Within PBEsol, the Ti₃Co₅Al₂ (101) surface in P4/mmm, #123 (11.4-Å-thick slab) is found to have a work function Φ of 3.93 eV.

Ni replacing Co (Ni_Co) (6-fold site) in LaCo₄B in P6/mmm, #191 (4.17% Ni doping) was studied in PBEsol+DMFT, where its largest lasting magnetic moment of any d shell in the paramagnetic regime equals 1.139 Bohr magnetons and its largest instantaneous d-shell magnetic moment equals 1.696 Bohr magnetons.

1T-HfTe₂ in P3̄m1, #164 was studied in OFR2, where its density of electronic states g(E) within roughly 0.4 eV on either side of the Fermi level equals 0.226 states/eV per atom.

the Sc₂InN₃ (100) surface in P4/nmm, #129 (9.6-Å-thick slab) was studied in HSE06, where its calculated band gap E_g equals 0.78 eV.

Rb₂ZrCl₆ in I4/m, #87 was studied in r2SCAN50, where its calculated band gap E_g equals 8.05 eV.

Within r²SCAN, the (111) surface of L12 Fe3Ni in Pm-3m (6.0 Å film) (remark: doubtful: it includes the strain energy of another functional's geometry) is found to have a γ_surf of 2.15 J/m^2.

Within HISS, the SrPdZnGa₂ (100) surface in I4̄m2, #119 (8.7-Å-thick slab) (remark: doubtful) is found to have a density of electronic states g(E) within roughly 0.2 eV on either side of the Fermi level of 0.496 states/eV per atom.

Within vdW-DF-cx+U+SOC, EuMgAl₃ in F222, #22 is found to have a magnetic moment per atom of 1.40 μ_B/atom.

Within r2SCAN+D3(BJ)-ATM, the (10-11) surface of Hf2CN4 in P-3m1 (5.7 Å film) is found to have a γ_surf of 1.09 J/m^2.

Within AM05, MgY₂Au in P4/mmm, #123 is found to have a calculated band gap E_g of 0.00 eV.

Within PBEsol, the RhPd₅ (110) surface in P4/mmm, #123 (3.9-Å-thick slab) is found to have a calculated band gap E_g of 0.00 eV.

Within HSE06, a (100) film of Hf2Co2In (about 7 Å thick (on the ordered crystal's own axes), with Ni for the outermost Co) is found to have a work function Φ of 3.87 eV.

Within PBEsol, the Hf₃CoGe₂ (001) surface in Pnma, #62 (10.3-Å-thick slab) is found to have a density of electronic states g(E) within roughly 0.2 eV on either side of the Fermi level of 0.737 states/eV per atom.

the Ti₂Si (101̄0) surface in P6₃/mmc, #194 (15.2-Å-thick slab) was studied in r²SCAN, where its mean nearest-neighbor separation equals 2.572 Å, its film thickness measured between the outermost atomic centers equals 14.08 Å and its separation of the closest pair of atoms equals 2.519 Å.

A neutral Cl vacancy (site 2 of 3) in TiN3Cl3 in P-1 (28-atom cell) was studied in r2SCAN+rVV10, where its net magnetic moment of the simulation cell (spin only) equals 1 Bohr magnetons and its maximum spin magnetic moment on a single atom equals 0.535 Bohr magnetons.

The (001) surface of WMo6 in I4/mmm (11.0 Å film) was studied in HSE06 (remark: doubtful: it includes the strain energy of another functional's geometry), where its γ_surf equals 3.82 J/m^2.